DFT results

formula, case, theory, remark, result
"gold contact on GaAs, Au(001)/GaAs(001), with silicon on the gallium site at the interface", areal density 1.56 × 10¹⁴ cm⁻², DFT-HSE06, a coarse k-mesh; a lone dopant may differ; an idealized interface; the same calculation in r2SCAN failed its lab check on Si and Ge, change in n-type Schottky barrier height (doped − undoped) -0.18 eV
Fd-3m LaRu2(110) on Fm-3m TiN(100), -, r2SCAN+rVV10, -, work of separation 2.82 J/m^2; shortest nearest-neighbor distance across the interface 1.99 Å; contact potential difference 0.88 eV
InP(100)–TaRh3 interface, -, r2SCAN with HSE06 band edges, this method failed its lab check, n-type Schottky barrier height 0.51 eV; p-type Schottky barrier height 0.83 eV
R-3m As(0001) on I41/amd HfSiO4(101), -, r2SCAN+rVV10 with HSE06 band edges, this method failed a lab check: a barrier's change between two metals on one substrate, n-type Schottky barrier height 4.63 eV; p-type Schottky barrier height 2.66 eV